DFT results

* TaAlO4 (space group I41md, #109): DFT-HSE06 calculated band gap 4.30 eV